Computed values

At the r2SCAN+rVV10 level, F2 on GaN(0001), top Ga atoms three-quarters OH-terminated and one-quarter H2O-terminated (molecularly adsorbed at 0.95 per nm²) (remark: the slab has an unscreened polarization field; the surface is metastable, as it has a lower form; at best metastable, as a reacted form is lower in r2SCAN+rVV10) shows a shortest H···F hydrogen-bond distance (surface O-H donor) of 1.96 Å and a largest change in F–F bond distance upon adsorption of 0.177 Å. According to r2SCAN+rVV10, O3 adsorbate on β-phase Si3N4(0001) with 6.0 Si-H and 6.0 NH nm⁻² (molecularly adsorbed at 0.67 per nm²) (remark: the gap nearly closes, so it's sensitive to the cell and method; at best metastable, as a reacted form is lower in r2SCAN+rVV10) has a shortest H···O hydrogen-bond distance (surface N-H donor) of 2.17 Å and a largest change in O–O bond distance upon adsorption of 0.046 Å. At the r2SCAN+rVV10 level, acetic acid adsorbed on AlN(10-10), with one OH on each top Al and one H on each top N (molecularly adsorbed at 1.08 per nm²) (remark: the surface is metastable, as it has a lower form) shows a H-bond distance (shortest), adsorbate O-H donor, H···O acceptor of 1.59 Å, a largest-magnitude change in O-H bond length on adsorption (signed) of 0.050 Å, a largest-magnitude change in C-O bond length on adsorption (signed) of -0.043 Å and a largest-magnitude change in C-H bond length on adsorption (signed) of 0.008 Å. According to r2SCAN+rVV10, HBr on hydroxyl-covered α-Al2O3 (0001) with μ1-OH and bridging OH densities of 5.1 and 5.1 nm⁻², respectively (molecularly adsorbed at 0.73 per nm²) (remark: at best metastable, as a reacted form is lower in r2SCAN+rVV10) has a shortest H···Br hydrogen-bond distance (surface O-H donor) of 2.74 Å and a largest-magnitude change in Br-H bond length on adsorption (signed) of 0.008 Å. According to r2SCAN+rVV10, aniline adsorbed on α-quartz SiO2(10-10) with 7.6 vicinal silanols per nm² (molecularly adsorbed at 0.76 per nm²) has a shortest H···N hydrogen-bond distance (surface O-H donor) of 1.58 Å, a largest-magnitude change in C-N bond length on adsorption (signed) of 0.034 Å and a largest-magnitude change in N-H bond length on adsorption (signed) of 0.010 Å.